DFT results

monoclinic ZrTi2CrC4 (space group C2/m), under biaxial strain of -1% in the (001) plane | DFT (PBEsol) | atomic volume 10 A^3/atom
tetragonal FePtNi6 (space group P4/mmm), under biaxial strain of -4.5% in the (001) plane | DFT (PBEsol) | atomic volume 11 A^3/atom
tetragonal SrCaTiSnO6 (space group I-4), under biaxial strain of -0.5% in the (100) plane | rigid-ion Morse (force field) | atomic volume 12 A^3/atom
orthorhombic NbTa2MoC4 (space group Cmm2) | DFT (PBE) | atomic volume 11 A^3/atom